We ran r2SCAN on As23Ir8Mn in Pm and found that its bulk modulus is 138 GPa. When the (100) surface of MgB2O4 in C2/c is calculated with r2SCAN, the ionization potential is 7.15 eV. When a (100)-oriented CsCl-type OsSi surface is calculated with r2SCAN, the surface energy is 2.01 J/m2. We ran r2SCAN+rVV10 on As2S5Sr2 in Pca21 and found that its formation energy is -1.24 eV/atom.